compound, symmetry, case, method, remark, surface formation energy [J m-2]
trigonal ordered Ba0.5Sr0.5CuSi, P-3m1, "(11-20) surface plane, 8.2 Å film", r²SCAN+SOC, doubtful: it includes the strain energy of another functional's geometry, 0.9
YTaN2O, Pmc21, "(010) surface, 12.2 Å film", HISS+SOC, doubtful: it includes the strain energy of another functional's geometry, 1.0
MgY2Se3, I4/mmm, "(001) surface, 8.6 Å film", DFT-r2SCAN, -, 0.9
orthorhombic Ga2AlN2As, Imm2, "(100) surface plane, 5.1 Å film", DFT-HSE06, doubtful: it includes the strain energy of another functional's geometry, 1.1
TaNi2Al5, I4/mmm, "(100) surface, 7.9 Å film", DFT-r2SCAN, -, 1.9
NiAuAgIn2, P3m1, "(11-20) surface, 8.8 Å film", MS1, doubtful: it includes the strain energy of another functional's geometry, 0.9
rutile-type CaCl2, -, "(101) surface plane, 6.9 Å film", r²SCAN+D3(BJ), -, 0.4
orthorhombic Sc5AsSe4, Immm, "(100) surface plane, 7.6 Å film", PET-OMAD-S (machine-learned potential), -, 1.1
Ir8Cu, I4/mmm, "(110) surface, 17.2 Å film", DFT-PBEsol, -, 3.3
monoclinic MgFeF4, C2/c, "(001) surface plane, 5.3 Å film", r²SCAN+rVV10, doubtful: it includes the strain energy of another functional's geometry, 0.8
trigonal ordered Cd0.5Hg0.5Te, P3m1, "(11-20) surface plane, 4.6 Å film", DFT-HSE06, -, 0.1
tetragonal Sr2CuFeO3S, P4/nmm, "(100) surface plane, 5.8 Å film", SevenNet-0 (machine-learned potential), -, 0.7
BaNiRuGe2, I-4m2, "(100) surface, 8.1 Å film", DFT-r2SCAN, -, 1.1
U2SbAsSe2, P21/m, "(010) surface, 6.0 Å film", MACE-MPA-0 (machine-learned potential), -, 1.0
orthorhombic YNiGe2, Cmcm, "(100) surface plane, 4.0 Å film", DFT (LDA), doubtful: it includes the strain energy of another functional's geometry, 1.5
orthorhombic W2NiB2, Immm, "(010) surface plane, 6.8 Å film", DFT-PBEsol, -, 3.5
tetragonal VO, P4/nmm, "(001) surface plane, 17.9 Å film", DFT-PBEsol, -, 0.0
orthorhombic La3Pd, Cmcm, "(110) surface plane, 3.7 Å film", PET-OMat-S (machine-learned potential), -, 0.9
orthorhombic NbPtGe, Pnma, "(001) surface plane, 11.2 Å film", optB88-vdW, doubtful: it includes the strain energy of another functional's geometry, 1.8
tetragonal TiAuAl, I4mm, "(110) surface plane, 8.3 Å film", AM05, doubtful: it includes the strain energy of another functional's geometry, 1.7
MgBe2P2, P-3m1, "(11-20) surface, 12.7 Å film", SevenNet-l3i5 (machine-learned potential), -, 0.8
Ti3Zr2C2N3, C2/m, "(100) surface, 9.0 Å film", MACE-MPA-0 (machine-learned potential), -, 3.4
CsHgBrI2, P21/m, "(010) surface, 10.1 Å film", DFT-PBEsol, -, 0.1
tetragonal Cs4PtO4, I4/m, "(001) surface plane, 8.8 Å film", DFT-r2SCAN, -, 0.2